Simulation summary

According to ωB97M-V//ωB97X-D3(BJ), gaseous CH2BrI (name: bromoiodomethane) has an I 5p AO contribution to the excess-electron MO (fragmented anion) of 98 % and an RMS radius of the excess-electron orbital in the fragmented anion of 1.6 Å. At the ωB97M-V//ωB97X-D3(BJ) level, gaseous SiMe3I (name: iodotrimethylsilane) (remark: the ion is at best metastable) shows an I 5p AO contribution to the excess-electron MO (fragmented anion) of 68 %, a Si 3p AO contribution to the excess-electron MO (fragmented anion) of 22 %, a C 2p AO contribution to the excess-electron MO (fragmented anion) of 4 % and an RMS radius of the excess-electron orbital in the fragmented anion of 2.7 Å.